HSE run on La2Ni2O5 (space group C2/c), Se on the O site (4-fold site), substitution level 1/20 finished: theoretical maximum bandgap in the neighbourhood of the Fermi energy = 2.740 eV, theoretical electronic gap between occupied and empty levels = 2.740 eV, total spin moment m_s of the cell = 8 Bohr magnetons, maximum site-projected spin moment = 1.705 Bohr magnetons
vdW-DF-cx run on SnPtS4 (space group P3m1) finished: theoretical maximum bandgap in the neighbourhood of the Fermi energy = 0.700 eV, theoretical electronic gap between occupied and empty levels = 0.700 eV
AM05 run on MgCd2S3 (space group Cm), neutral Mg vacancy defect (site 2 of 2), 36-atom supercell (remark: doubtful: the moment doesn't fit the electron count, so bands are partly filled on this k-mesh) finished: theoretical maximum bandgap in the neighbourhood of the Fermi energy = 1.691 eV, theoretical electronic gap between occupied and empty levels = 0.000 eV
r²SCAN+SOC run on GdVO4 (space group I41/amd), W substituting for V, 25% W finished: theoretical maximum bandgap in the neighbourhood of the Fermi energy = 3.293 eV, theoretical electronic gap between occupied and empty levels = 0.000 eV